Calculated properties

* gaseous IrCl2: ωB97M-V//PBE0-D3(BJ) (remark: spin-orbit coupling is treated only roughly) energy of the broken-symmetry doublet relative to the quartet 55.7 kJ/mol
* gaseous RuHBr2: r2SCAN-D4//PBE0-D3(BJ) energy of the broken-symmetry doublet relative to the quartet 49.2 kJ/mol